Calculated properties

1. monoclinic Ag2CdP2S6 in C2/c, monoclinic: r2SCAN+rVV10 centre of gravity of the occupied S 3p states with respect to the top of the valence band -2.69 eV
2. PmPo in Fm-3m: r2SCAN+rVV10 ε_2 at 0.5 eV excluding the intraband (Drude) term 6.2, ε_2 at 0.75 eV excluding the intraband (Drude) term 3.7, ε_2 at 1 eV excluding the intraband (Drude) term 3.3, ε_2 at 1.25 eV excluding the intraband (Drude) term 3.0, ε_2 at 1.5 eV excluding the intraband (Drude) term 2.8, ε_2 at 2 eV excluding the intraband (Drude) term 2.9
3. monoclinic La3ZnSn in C2/m, monoclinic: r²SCAN ε_2 at 0.5 eV excluding the intraband (Drude) term 61, ε_2 at 0.75 eV excluding the intraband (Drude) term 37, ε_2 at 1 eV excluding the intraband (Drude) term 34, ε_2 at 1.25 eV excluding the intraband (Drude) term 30, ε_2 at 1.5 eV excluding the intraband (Drude) term 29, ε_2 at 2 eV excluding the intraband (Drude) term 21
4. tetragonal Ni8Ge in I4/mmm, tetragonal: r²SCAN ΔE_f -0.07 eV per atom
5. rhombohedral SrMgPdAg in R3m, rhombohedral: r²SCAN real part of the dielectric function at 633 nm -8.1, dielectric loss factor ε″ at 633 nm wavelength 5.4
6. orthorhombic Ru5CuAl6 in Immm, orthorhombic: r²SCAN mean Bader atomic volume of ruthenium 22.5 Å^3, mean Bader atomic volume of copper 14.5 Å^3, mean Bader atomic volume of aluminum 5.2 Å^3
7. trigonal KNdCdCl6 in P-31c, trigonal: r2SCAN+rVV10 shifted to the HSE06 gap long-wavelength limit of the optical refractive index n_∞ 1.70, ion-clamped dielectric constant 2.88, refractive index n (λ = 589 nm) 1.72, zero-frequency electronic birefringence Δn(0) 0.024, Δn at 589 nm 0.026, Abbe number 38
8. monoclinic Ti2NbMo in C2/m, monoclinic: r²SCAN free-carrier plasma frequency 4.53 eV, Fermi-surface rms average of v_F 3.28 ×10⁵ m/s, figure of merit ρ_0λ 8.46 ×10⁻¹⁶ Ω m², plasma frequency along the direction where it is lowest 3.31 eV, largest intraband plasma frequency 5.08 eV, ρλ product along the best axis 6.85 ×10⁻¹⁶ Ω m²
9. Cu2HfTe2Se in C2/m: r2SCAN shifted to the HSE06 gap real part of the refractive index for E ∥ b at 589 nm 3.09, refractive index at 589 nm for light polarized at 39° to a 3.47, refractive index n for 589 nm light polarised at 27° to the c axis 3.90
10. K2RuO3(OH)2 in P212121: r²SCAN ΔE_f -1.39 eV per atom
11. Ti6Nb5Au in Immm: r²SCAN magnetic moment per atom 0.00 μB/atom
12. tetragonal YNi2Si2 in I4/mmm, tetragonal: r²SCAN Fermi-level density of states 0.58 per eV per atom
13. orthorhombic MgPt4Al3 in Pmma, orthorhombic: r²SCAN σ_abs/V for a small spherical nanoparticle in water at λ = 400–700 nm 19 μm²/μm³, σ_abs/V for a small spherical nanoparticle in water at λ = 700–1350 nm 5.2 μm²/μm³
14. orthorhombic Fe2RhPt3 in Cmmm, orthorhombic: r²SCAN resistivity–mean free path product along the worst axis 14.3 ×10⁻¹⁶ Ω m², spin polarisation of the current 46 %
15. cubic Gd3GaO in Pm-3m, cubic: r²SCAN maximum local spin magnetic moment μ_spin within a sphere 7.01 Bohr magnetons
16. tetragonal ZrTaMnRu in P4mm, tetragonal: r²SCAN total DOS at the Fermi energy calculated with SOC 0.22 per eV per atom, cohesive energy E_c including the spin-orbit interaction 5.94 eV per atom